DFT results

rhombohedral Mo2Nb2O11 (R-3m), two-dimensional (2D) nanosheet, 1 layer by HSE12 → CBM depth below vacuum 5.98 eV
rhombohedral Ca3Pd2 (R-3), neutral Ca-on-Pd antisite (Ca_{Pd}), 30-atom cell, Pd-rich by DFT-PBEsol → ΔE_f 3.59 eV
Co4Ni3 (P63/m) by HSEsol → mean density of states in a window of roughly ±0.4 eV centred on E_F 0.270 states/eV per atom, near-E_F spin polarization -22.70 %, largest single-site spin moment (m_max) 2.155 Bohr magnetons
trigonal Au4In3Sb3 (P3m1), neutral vacant Au site (Va_{Au}) (site 1 of 4), 30-atom cell by DFT (r2SCAN) → mean density of states in a window of roughly ±0.4 eV centred on E_F 0.355 states/eV per atom
trigonal LiRhS2 (P-3m1), (10-10) surface plane, 12.4 Å film by DFT-PBEsol → surface energy per unit area 0.98 J/m²
PdNi3 (R-3m), (10-10) surface, 5.2 Å film by hybrid DFT (HSE06) → calculated energy band gap 0.00 eV
tetragonal Ta4W (I4/m), (100) surface plane, 10.9 Å film by rVV10 → calculated energy band gap 0.00 eV
NaLi2CrO4 (I-42m), Sr substituting for Na, 1 in 4 by M06-SX → calculated electronic gap between occupied and empty levels 0.000 eV, net spin magnetization integrated over the cell 5 Bohr magnetons, largest single-site spin moment (m_max) 1.561 Bohr magnetons